Simulation summary

Formula & Theory & Remark & Energy change of the surface reaction, each species adsorbed on its own [eV] \\
\hline
dissociation of adsorbed CH$_3$I into adsorbed CH$_3$ and I on Ir(111) & RPBE//rev-vdW-DF2 & not checked against measurements & -1.12 \\